Simulation summary

MACE-MPA-0 (machine-learned potential) predicts that Sn2Ge3C (space group P3m1) has a bulk modulus K of 62 GPa. r2SCAN meta-GGA gives Co1 Mg1 Sc2 (110) (space group P4/mmm, No. 123) (t_film = 4.4 Å) an average DOS within approximately ±0.2 eV of the Fermi level of 0.850 states/eV per atom, a spin polarization near the Fermi level of 4.37 % and a maximum local spin moment of 0.855 μ_B.